Calculations on RbCuO (space group I4/mmm) with DFT-r2SCAN yield an elastic shear modulus of 12 GPa and a Young's modulus of elasticity of 33 GPa.

Calculations on Cs2NdCl5 (space group Pnma) with r2SCAN+rVV10 (remark: 4f moments left out) yield a net spin moment of 0.00 μB per atom.